Q: What does PET-MAD-S 1.6 (machine-learned potential) give for a neutral Al-on-In antisite in Ga2AlInO6 (space group R3) (40-atom cell, from the pure elements)?
A: The E_form is -3.38 eV.

Q: What does PBEsol give for the neutral O vacancy (V(O)) (next to 1 Ti and 2 Zr) in HfZr2TiO8 (space group C222, no. 21) (relative to the pure elements, supercell of 36 atoms)?
A: The E_form is 5.97 eV.

Task: estimate the r²SCAN+D3(BJ) result for the neutral N vacancy (V(N)) (next to 2 Ge and 1 Si) in Ge3Si3N8 (space group P-6, no. 174) (relative to the pure elements, supercell of 28 atoms) (remark: doubtful: it includes the strain energy of another functional's geometry).
Answer: E_form 3.63 eV

Task: estimate the PET-MAD-S 1.6 (machine-learned potential) result for a neutral K-on-In antisite defect (K(In)) in KIn2Ga2 (space group I4/mmm, no. 139) (relative to the pure elements, supercell of 25 atoms).
Answer: E_form 1.15 eV

Task: estimate the MACE-MPA-0 (machine-learned potential) result for the neutral Fe vacancy (V(Fe)) in Fe2S3 (ferric sulfide) (space group R-3c, no. 167) (Fe-rich environment, 30 atoms per supercell).
Answer: E_form 1.58 eV

Task: estimate the PET-OMat-S (machine-learned potential) result for a neutral Pt vacancy (4-fold site) in NaPt2Se3 (space group P63mc) (24-atom cell, from the pure elements).
Answer: E_form 1.63 eV

Task: estimate the PET-OMat-S (machine-learned potential) result for a neutral Al-on-Co antisite in CoAl5 (space group P2/m) (36-atom cell, Al-rich).
Answer: E_form 0.19 eV

Q: What does SevenNet-0 (machine-learned potential) give for a neutral Ga-on-As antisite defect (Ga(As)) (site 3 of 3) in In3GaPAs3 (space group Pm, no. 6) (relative to the pure elements, supercell of 32 atoms)?
A: The E_form is 1.09 eV.